DFT results

surface decomposition of CH₂NH₂* to CHNH₂* + H* on the Si termination of Mo₃Si(110) was studied in r2SCAN+rVV10//rev-vdW-DF2 (remark: the same calculation in rev-vdW-DF2 missed its lab check), where its E_TS − E_IS, with the adsorbed reactant as initial state equals 1.00 eV.

Within optB88-vdW//rev-vdW-DF2, the decomposition of chemisorbed or physisorbed CH₃CH(CH₃)OH to surface-bound CH₃CH(CH₃)O and H on N/Ti-terminated TiN(100) (remark: the same calculation in rev-vdW-DF2 missed its lab check) is found to have an E_TS − E_IS, with the adsorbed reactant as initial state of 0.40 eV and an apparent activation energy relative to the gas-phase reactant of -0.53 eV.

Within rev-vdW-DF2, SiClCH₃* → CH₃* + SiCl* on the Si-terminated C49-TiSi₂(021) surface (a < c < b) (remark: this method missed its lab check) is found to have an E_TS − E_IS, with the adsorbed reactant as initial state of 1.16 eV.

Within rev-vdW-DF2, surface decomposition of AlBrI* to AlI* + Br* on the Al termination of Al₃Ti(110) (remark: this method missed its lab check; the top lies below the separated reactants or products) is found to have an E_TS − E_IS, with the adsorbed reactant as initial state of 0.35 eV.